First-principles data

We ran r2SCAN on HSE06 geometries on Be at the Si position next to Al at the Si position (Be_Si–Al_Si) in 4H-SiC (4H polytype, charge -1, spin 1, on the hexagonal site of Si and the hexagonal site of Si, about C1 symmetry, nucleus: C with 3 Si at 1.86 to 1.87 Å, with the most spin) (remark: the ground state is unsure; in a test radical the isotropic part was over 25% off the all-electron value) and found that its isotropic ¹³C hyperfine coupling constant is 45.0 MHz and its anisotropic ¹³C HFC A_aniso (A∥ = A_iso + 2A_aniso) is 22.6 MHz.
We ran HSE06 on a substitutional Au dopant (Au_C) in diamond (C) (charge +1, spin 1, about C3v symmetry, nucleus: C with 4 C at 1.54 to 1.57 Å, 2.95 Å from the atom with the most spin, mean of 3 alike) and found that its isotropic ¹³C hyperfine coupling constant is 6.81 MHz, its anisotropic ¹³C HFC A_aniso (A∥ = A_iso + 2A_aniso) is -0.56 MHz, its integrated spin magnetization in the atom's Voronoi volume is 0.017 electrons, its site-projected net spin of s character (PAW sphere) is 0.002 electrons and its l = 1 component of the spin population in the atom's PAW sphere is 0.010 electrons.